Calculated properties

When a Tc substitutional on Si in quartz (SiO$_{2}$) (P3$_{2}$21) (charge +1, spin 1, about C2 symmetry, nucleus: O with 2 Si at 1.60 to 1.62 Å, 3.98 Å from the atom with the most spin, mean of 2 alike) is calculated with r2SCAN on HSE06 geometries, the quadrupolar coupling constant χ of oxygen-17 is -5.16 MHz and the Voronoi spin population of the atom is 0.004 electrons.
We ran r2SCAN ΔSCF on r2SCAN+rVV10 geometries on an F atom (bonded to 2 Hf of the surface) of reacted XeF2 (split into Xe (with no bond to the surface) and 2 × F (on Hf)) on amorphous HfO$_{2}$ bearing 6.7 fluorine atoms per square nanometer (adsorbed at a surface density of 0.84 × 10¹⁴ per cm²) (remark: not checked against measurements; one small patch, and a learned potential made the glass; the surface is metastable, as it has a lower form; other products may be lower) and found that its F 1s core-level shift (CLS) from the line of F bound to Xe in gas-phase XeF$_{2}$ is 0.22 eV, its initial-state component of the F 1s binding energy shift with respect to F bound to Xe in gaseous XeF$_{2}$ is 1.25 eV and its F 1s BE shift due to final-state effects, referenced to F bound to Xe in XeF$_{2}$ vapor is -1.03 eV.
We ran HISS on a regular Si-O bond near the interface of SiO2 on relaxed Si0.25Ge0.75(001) (2.1 Å into the amorphous SiO2 from interface 1, total charge 0, reaction: among the atoms of Si-O + H2, a step that breaks Si-O and H-H and forms Si-H and O-H) (remark: one path at one site in one model; not checked against measurements) and found that its E$_{IS}$ relative to neutral site + H$_{2}$(g) is 0.04 eV and its formation energy of the final state from the neutral site and gas-phase H$_{2}$ is 1.91 eV.
When a pair of substitutional aluminum (replacing molybdenum) and interstitial boron atoms in Mo (Im$\bar{3}$m) (108-site cell, d$_{pair}$ = 2.21 Å, 4 host neighbors in common, CN(B–Mo) = 5) is calculated with RPBE on rescaled r2SCAN geometries (remark: not checked against measurements; too high if a lone guest has a lower form; the interaction reaches far, so further shells and periodic images may matter), the E$_{bind}$ (> 0 attractive, < 0 repulsive) is -0.317 eV.
When the reaction MoCp2* → Mo(Cp)* + (Cp)* on Si-terminated hexagonal MoSi2(10-11) is calculated with harmonic transition-state theory on optB88-vdW//rev-vdW-DF2 (remark: the same calculation in rev-vdW-DF2 missed its lab check on barriers), the log10 of the site-normalized backward rate constant in s⁻¹ at unit coverages, 300 °C is 2.0.
When the B–Na complex ($\mathrm{B_{Mg}}$–$\mathrm{Na_{Mg}}$) in MgO (charge +1, spin 1/2, about C1 symmetry, nucleus: Mg with 6 O at 2.02 to 2.12 Å, 2.11 Å from the atom with the most spin) is calculated with PBEsol on HSE06 geometries, the Voronoi spin population of the atom is 0.003 electrons.
When the Mg–Si complex ($\mathrm{Mg_{Ga}}$–$\mathrm{Si_{Ga}}$) in GaAs (charge 0, atom: Si with 4 As at 2.35 to 2.40 Å, part of the defect) is calculated with PBEsol ΔSCF on r2SCAN geometries (remark: such values missed their lab check; one k-point can split like atoms by about 0.3 eV; the frozen core may make Si's shifts 10 to 20% too large; less sure, as charge may have moved towards the hole), the Si 2p core-level binding energy shift relative to substitutional Si on the Ga site in charge state +1 is -0.25 eV.
When the product complex of the gas-phase ligand exchange TaH2(CH3)Cl2 + AlH3 → TaH3Cl2 + AlH2(CH3) (singlet) is calculated with ωB97X-D3(BJ), the Ta-C bond length (bond that breaks during the reaction) is 4.17 Å, the MBO(Ta–C) for the bond broken during the reaction is 0.00, the Al-H bond length (bond that breaks during the reaction) is 1.72 Å, the MBO(Al–H) for the bond broken during the reaction is 0.41, the r_Ta–H (bond formed during the reaction) is 1.88 Å and the Mayer bond order of the Ta–H bond formed in the reaction is 0.52.